DFT results

* Pt3Ir2Al [Cmmm]: PBEsol density 19.09 g/cm³, mean distance to the nearest neighbour 2.669 Å, lattice constant a 3.849 Å, lattice constant b 11.59 Å, lattice constant c 7.779 Å, mean distance from the Ir site to its 12 nearest neighbours 2.740 Å